Computed values

Ba3Ir4Ge4 (I-43m) by r2SCAN -> E_f -0.61 eV per atom
TiBeB4 (P6/mmm) by r2SCAN -> E_f -0.39 eV per atom
Li2SrCu2As2 (R-3m) by PBEsol -> E_f -0.66 eV per atom
YbIr (Pm-3m) by r2SCAN (remark: the magnetic order is undecided) -> magnetic moment per atom 0.33 μ_B/atom